DFT results

| crystal | symmetry | method | remark | energy of formation [eV/atom] |
|---|---|---|---|---|
| SrCuZnGe<sub>2</sub> | #119 | vdW-DF-C09 | - | -0.44 |
| ScLi<sub>4</sub>Sn | #216 | SevenNet-0 (machine-learned potential) | - | -0.23 |
| MnIr2In4 | R-3m | vdW-DF-cx | not the ground state; doubtful: it includes the strain energy of another functional's geometry | -0.04 |
| Ag3Cu5 | Cm | PBEsol | - | 0.11 |
| CoAsS (cobalt arsenic sulfide) | #14 | r2SCAN | - | -0.50 |
| LaGe | F-43m | PBEsol | - | 0.04 |
| Y<sub>2</sub>AsPO<sub>6</sub> | #160 | PBEsol | - | -2.56 |
| HgHO | C2/m | rev-vdW-DF2 | - | -0.13 |